Q: What does DFT-HSE06 give for V substituting for Ge (site 2 of 2) in 4H-Ge in P63/mmc (1 in 32) (remark: doubtful: the moment doesn't fit the electron count, so bands are partly filled on this k-mesh)?
A: The calculated largest eigenvalue gap in the neighborhood of the Fermi level is 0.577 eV, the calculated occupied-unoccupied gap is 0.000 eV, the total magnetic moment per cell is 2 Bohr magnetons and the maximum atom-resolved spin moment is 2.068 Bohr magnetons.